According to PBEsol, Ag4AuSn (space group C2) (-3.6% uniaxial strain along [001], other dimensions held) has a D(E) averaged from about 0.2 eV below to about 0.2 eV above E_F of 0.265 states/eV per atom and a longitudinal stress in uniaxial tension (+) or compression (−) of -7.003 GPa.
At the vdW-DF3-opt2 level, D019 WIr3 (space group P63/mmc) shows a D(E) averaged from about 0.2 eV below to about 0.2 eV above E_F of 0.552 states/eV per atom.
At the PBEsol level, Co2CuAl (space group I4/mmm) shows a D(E) averaged from about 0.2 eV below to about 0.2 eV above E_F of 1.389 states/eV per atom, an average band velocity magnitude at E_F of 2.170 10⁵ m/s, a spin polarization near the Fermi level of -71.81 %, a G_H of 62.35 GPa, an E_Hill of 168.0 GPa and a C11 of 250.3 GPa.
According to LDA (VWN), TiAg₂In (space group Fm3̄m, #225) has a D(E) averaged from about 0.2 eV below to about 0.2 eV above E_F of 0.609 states/eV per atom and an average band velocity magnitude at E_F of 3.690 10⁵ m/s.
At the r2SCAN level, Hf₂TiCN (space group R3m, #160) shows a D(E) averaged from about 0.2 eV below to about 0.2 eV above E_F of 0.611 states/eV per atom, a direction-averaged Drude plasma frequency of 3.120 eV, a Drude plasma frequency for light polarized in the basal plane of 3.195 eV, a Drude plasma frequency for light polarized along c of 2.964 eV, a ⟨ρλ⟩ (orientational average) of 15.53 10⁻¹⁶ Ω m² and an ab-plane ρ × λ of 15.16 10⁻¹⁶ Ω m².
At the SCAN+rVV10 level, TiTaCd₂ (space group P4/mmm, #123) shows a D(E) averaged from about 0.2 eV below to about 0.2 eV above E_F of 0.639 states/eV per atom, an average band velocity magnitude at E_F of 4.772 10⁵ m/s, a spin polarization near the Fermi level of -0.45 % and a maximum local spin moment of 0.964 Bohr magnetons.
At the PBEsol level, TiSnTe (space group P4/nmm, #129) shows a D(E) averaged from about 0.2 eV below to about 0.2 eV above E_F of 0.397 states/eV per atom, a G_H of 57.00 GPa, an E_Hill of 141.1 GPa, a C11 of 152.6 GPa, a C12 of 75.06 GPa and a C13 of 39.73 GPa.
At the HSEsol level, Li3Ga (space group Fm-3m) (at 3 GPa) shows a D(E) averaged from about 0.2 eV below to about 0.2 eV above E_F of 0.316 states/eV per atom and an average band velocity magnitude at E_F of 9.863 10⁵ m/s.
According to MS-B86bl, Au₅In (space group P6̄2m, #189) has a D(E) averaged from about 0.2 eV below to about 0.2 eV above E_F of 0.286 states/eV per atom.
According to WC, Pt₃CuAl₂ (space group P3m1, #156) ((0001) plane strained biaxially by +3.6%, remaining dimensions unchanged) has a D(E) averaged from about 0.2 eV below to about 0.2 eV above E_F of 0.522 states/eV per atom, a strain energy per atom of 38.84 meV atom⁻¹ and a mean in-plane stress σ_∥ (positive = tensile) of 10.71 GPa.
According to WC, BaCaCu2P2 (space group P-3m1) has a D(E) averaged from about 0.2 eV below to about 0.2 eV above E_F of 0.196 states/eV per atom.
At the PBEsol level, orthorhombic platinum monogermanide (under biaxial strain of -3% in the (001) plane) shows a D(E) averaged from about 0.2 eV below to about 0.2 eV above E_F of 0.294 states/eV per atom, a strain energy per atom of 22.93 meV atom⁻¹ and a mean in-plane stress σ_∥ (positive = tensile) of -7.454 GPa.
According to PBEsol, Mo2TiSi3 (space group Amm2) (+0.75% uniaxial strain along [010]) has a D(E) averaged from about 0.2 eV below to about 0.2 eV above E_F of 0.166 states/eV per atom, a strain energy per atom of 0.788 meV atom⁻¹ and a longitudinal stress in uniaxial tension (+) or compression (−) of 2.330 GPa.
At the LDA+SOC level, ordered PtS₁.₅Te₀.₅ (space group P3m1, #156) (under biaxial strain of +1.5% in the (0001) plane) shows a D(E) averaged from about 0.2 eV below to about 0.2 eV above E_F of 0.256 states/eV per atom.
According to r2SCAN, BaMnP (space group P4/nmm, #129) has a D(E) averaged from about 0.2 eV below to about 0.2 eV above E_F of 0.563 states/eV per atom, a spin polarization near the Fermi level of -52.67 % and a maximum local spin moment of 2.232 Bohr magnetons.
According to LDA (VWN), Hf₃NbC₂Si₂ (space group P3m1, #156) has a D(E) averaged from about 0.2 eV below to about 0.2 eV above E_F of 0.466 states/eV per atom.
According to r2SCAN, Hf2VCN2 (space group Cm) has a D(E) averaged from about 0.2 eV below to about 0.2 eV above E_F of 0.647 states/eV per atom, a direction-averaged Drude plasma frequency of 2.470 eV and a ⟨ρλ⟩ (orientational average) of 15.55 10⁻¹⁶ Ω m².
According to r2SCAN+rVV10, niobium(II) sulfide (space group Pm3̄m, #221) has a D(E) averaged from about 0.2 eV below to about 0.2 eV above E_F of 0.531 states/eV per atom.
At the r2SCAN+D3(BJ) level, Mg₂InN (space group P6₃/mmc, #194) shows a D(E) averaged from about 0.2 eV below to about 0.2 eV above E_F of 0.252 states/eV per atom.
At the r2SCAN level, tungsten monoboride (space group I4₁/amd, #141) (in the VB lattice) shows a D(E) averaged from about 0.2 eV below to about 0.2 eV above E_F of 0.231 states/eV per atom.
At the v2-sregTM level, Nb₄AlSiN₂ (space group P6̄m2, #187) shows a D(E) averaged from about 0.2 eV below to about 0.2 eV above E_F of 0.394 states/eV per atom.
According to GAM, WMoRhCu (space group Pmmm) has a D(E) averaged from about 0.2 eV below to about 0.2 eV above E_F of 1.027 states/eV per atom, an average band velocity magnitude at E_F of 3.267 10⁵ m/s, a direction-averaged Drude plasma frequency of 5.585 eV and a ⟨ρλ⟩ (orientational average) of 6.895 10⁻¹⁶ Ω m².
At the SG4 level, MgTaRu₂ (space group Fm3̄m, #225) shows a D(E) averaged from about 0.2 eV below to about 0.2 eV above E_F of 0.762 states/eV per atom and an average band velocity magnitude at E_F of 4.061 10⁵ m/s.
According to N12, TiRh₄Al₃ (space group P4/mmm, #123) has a D(E) averaged from about 0.2 eV below to about 0.2 eV above E_F of 0.522 states/eV per atom.
At the r2SCAN level, TaSb2 (space group Immm) shows a D(E) averaged from about 0.2 eV below to about 0.2 eV above E_F of 0.759 states/eV per atom.
According to HSE06, Mg₃Pt₂Ag (space group P4/mmm, #123) has a D(E) averaged from about 0.2 eV below to about 0.2 eV above E_F of 0.223 states/eV per atom.
At the GAM level, Sr2NiCuSb2 (space group P-6m2) shows a D(E) averaged from about 0.2 eV below to about 0.2 eV above E_F of 0.659 states/eV per atom.
At the SOGGA level, tetragonal SrCuO₂ shows a D(E) averaged from about 0.2 eV below to about 0.2 eV above E_F of 0.177 states/eV per atom and an average band velocity magnitude at E_F of 6.776 10⁵ m/s.
At the SCAN level, BaAuZn₂Si (space group I4mm, #107) shows a D(E) averaged from about 0.2 eV below to about 0.2 eV above E_F of 0.339 states/eV per atom.
According to MS-B86bl, AgY₂ (space group P4/mmm, #123) has a D(E) averaged from about 0.2 eV below to about 0.2 eV above E_F of 1.065 states/eV per atom.
According to PBEsol, SrLaAg₂Ga₂ (space group P3̄m1, #164) (under uniaxial strain of +2.4% in the [112̄0] direction, other dimensions fixed) (remark: doubtful: it relaxed to a cell whose proportions differ from the given one's by over 8%) has a D(E) averaged from about 0.2 eV below to about 0.2 eV above E_F of 0.826 states/eV per atom, a strain energy per atom of 3.767 meV atom⁻¹ and a longitudinal stress in uniaxial tension (+) or compression (−) of 2.144 GPa.
At the LDA (VWN) level, HfNbV4 (space group F-43m) shows a D(E) averaged from about 0.2 eV below to about 0.2 eV above E_F of 1.811 states/eV per atom.